{"formula": "(benzene)(1,3-cyclohexadiene)ruthenium adsorbed on Co(0001), with a full layer of H in fcc hollows", "case": "coverage 1.19 per nm², intact", "xc": "r²SCAN+rVV10", "shortest nonbonded distance from adsorbate H to surface Co [Å]": 2.75, "largest change in Ru-C bond length on adsorption [Å]": 0.020, "largest change in C-C bond length on adsorption [Å]": -0.010}